formula, symmetry, case, functional, remark, energy of formation [eV]
In3P2As, Imm2, "neutral missing As atom, 30-atom cell, from the pure elements", r2SCAN, doubtful: it includes the strain energy of another functional's geometry, 2.9
BeZnSe2, R3m, "neutral H interstitial, 28-atom cell, from the pure elements", PBE, doubtful: it includes the strain energy of another functional's geometry, 2.1